Calculations on tetragonal AgAlHg₂Se₄ in I4̄2m with r²SCAN+rVV10 yield a theoretical density of 6.66 g/cm3, an energy above the lowest-energy combination of other phases of 17 meV per atom and an E_coh per atom of 2.87 eV per atom.
Calculations on trigonal MnS₄Zn₃ in P3m1 with r2SCAN meta-GGA yield a theoretical density of 3.93 g/cm3, an energy above the lowest-energy combination of other phases of 10 meV per atom and an E_coh per atom of 3.43 eV per atom.